Calculated properties

[r2SCAN+rVV10//rev-vdW-DF2] reaction Rh(acac)* → Rh* + acac* on Si-terminated MnP-type RhSi(011) (axes b < a < c), acac: acetylacetonate (remark: the same calculation in rev-vdW-DF2 missed its lab check; the saddle is mainly another motion than the bond's breaking): activation energy from the adsorbed reactant = 1.35 eV
[PBEsol] clean 2×1-reconstructed Si(001) surface, band of the symmetric Si-H stretch of SiH3 bonded to Ge (one mode per cell) at the reacting site after the step SiH4(g) → SiH3* + H* (at neighbouring atoms of two dimers in one row (bare Si and bare Ge)), slab model with a cell area of 2.4 nm² (remark: not checked against measurements; the product may have lower forms): IR intensity per cell with the field normal to the surface = 18 km/mol
[PBEsol on rescaled r2SCAN geometries] Si₂V (No. 180), unsupported nanowire of diameter 0.79 nm with its axis along [2-1-10], made, 18 atoms/cell, cell formula V₆Si₁₂ (remark: this method missed its lab check on elements' work functions; partly reconstructed from the ideal cut): work function Φ = 4.64 eV
[harmonic transition-state theory on RPBE//rev-vdW-DF2] surface reaction CH₃CH₂CHC_ads → CH₃CHCHC_ads + H_ads on NiAl(110), Al/Ni termination: decadic logarithm of the forward rate coefficient in s⁻¹ at 200 °C = 1.1, decadic logarithm of the forward rate coefficient in s⁻¹ at 300 °C = 3.1, decadic logarithm of the forward rate coefficient in s⁻¹ at 400 °C = 4.5, log10 of the backward rate constant in site⁻¹ s⁻¹ at 300 °C and unit coverages = 7.3